Calculated properties

DFT-LDA run on Ni2 Np1 Si2 in #139 (remark: not the ground state) finished: mean density of states in a window of roughly ±0.2 eV centred on E_F = 2.026 states/eV per atom, spin polarization ratio near the Fermi energy = 59.54 %, largest on-site spin moment = 3.071 Bohr magnetons
revTPSS run on ordered Sn0.4Si0.2Ge0.4 in #160 finished: mean density of states in a window of roughly ±0.2 eV centred on E_F = 0.119 states/eV per atom
DFT (PBEsol) run on orthorhombic ZnGeN2 in Pna21 finished: m_e* = 0.18 m_e
DFT (PBEsol) run on Ru1 Ta5 in #12, -1.5% (001) biaxial strain finished: volume = 17 Å^3/atom